First-principles data

optB88-vdW//rev-vdW-DF2 predicts that the C(CH3)(SiCl3)CHCHCHCH ring adsorbed on the silicon-terminated (210) face of HfSi (axes ordered b < c < a) (remark: the same calculation in rev-vdW-DF2 missed its lab check) has an adsorption energy (negative if bound) of -1.21 eV and a formation energy (against CH4(g), SiH4(g), HCl(g) and H2(g)) of 2.69 eV.
RPBE-D3//r²SCAN+rVV10 gives WF6 adsorbed on fluorinated bixbyite In2O3(111), with 10.1 F per nm² (coverage 0.56 per nm², intact) (remark: not checked against measurements; one of several forms of this termination; a bond of the surface opens) an adsorption energy (negative if bound) of -0.26 eV.
r²SCAN+rVV10 predicts that Sn(NMe2)4 adsorbed on bare θ-TaN(0001), ending in Ta (intact molecule, surface coverage 1.12 nm^-2) (remark: this method missed its lab check; the surface is metastable, as it has a lower form; at best metastable, as a reacted form is lower in r2SCAN+rVV10) has an adsorption energy (negative if bound) of -1.30 eV.
optB88-vdW//rev-vdW-DF2 gives RhCl3 adsorbed on Al/Rh-terminated RhAl(110) precovered with 11.9 H per nm² (1.01 nm² cell) (remark: the same calculation in rev-vdW-DF2 missed its lab check on clean surfaces; it may split as it lands) an adsorption energy (negative if bound) of -4.61 eV.
r²SCAN+rVV10//rev-vdW-DF2 gives Al(C2H5)3 on NiAl(110) with mixed Al/Ni termination and an iPr-amd precoverage of 0.6 per nm² (1.64 nm² cell, iPr-amd: N,N'-diisopropylacetamidinate) (remark: the same calculation in rev-vdW-DF2 missed its lab check on clean surfaces) an adsorption energy (negative if bound) of -1.47 eV.
rev-vdW-DF2//r²SCAN+rVV10 gives OH adsorbed on GaN(10-10) carrying a single NH2 on every top-layer Ga and a single H on every top-layer N (intact molecule, surface coverage 1.01 nm^-2) (remark: not checked against measurements; at best metastable, as a reacted form is lower in r2SCAN+rVV10) an adsorption energy (negative if bound) of -1.14 eV.
rev-vdW-DF2 gives NO adsorbed on Ru(0001) precovered with 1.3 hfac per nm² (1.59 nm² cell, hfac: hexafluoroacetylacetonate) (remark: this method missed its lab check on clean surfaces) an adsorption energy (negative if bound) of -2.92 eV.
RPBE//rev-vdW-DF2 predicts that Al(C2H5)3/RuAl(100) (Al termination, PF3 precoverage 1.9 nm⁻²) (1.07 nm² surface supercell) (remark: the same calculation in rev-vdW-DF2 missed its lab check on clean surfaces; an adsorbed state may be short-lived) has an adsorption energy (negative if bound) of -0.25 eV and a change in adsorption energy from the clean surface (positive if weaker) of 0.05 eV.
r²SCAN+rVV10//rev-vdW-DF2 predicts that CH3C(CH3)NCHCH2 adsorbed on Al-terminated Ni2Al3(10-11) (remark: the same calculation in rev-vdW-DF2 missed its lab check) has an adsorption energy (negative if bound) of -3.06 eV and a formation energy (against CH4(g), NH3(g) and H2(g)) of 3.54 eV.
ωB97M-V//r²SCAN+rVV10 predicts that pyridine adsorbed on bare tetragonal SrTiO3(001), SrO-ended (intact molecule, surface coverage 0.83 nm^-2) (remark: the real surface's reconstruction is left out) has an adsorption energy (negative if bound) of -0.77 eV.
RPBE//rev-vdW-DF2 predicts that Ni(iPr-amd)2 adsorbed on Ni/Si-terminated NiSi(111) precovered with 3.9 CH3 per nm² (1.54 nm² cell, iPr-amd: N,N'-diisopropylacetamidinate) (remark: the same calculation in rev-vdW-DF2 missed its lab check on clean surfaces; an adsorbed state may be short-lived) has an adsorption energy (negative if bound) of 0.75 eV.
r²SCAN+rVV10 predicts that CF4 adsorption on fluorinated bixbyite Y2O3(111), bridging F coverage 3.1 nm⁻² (intact molecule, surface coverage 0.52 nm^-2) (remark: not checked against measurements) has an adsorption energy (negative if bound) of -0.46 eV.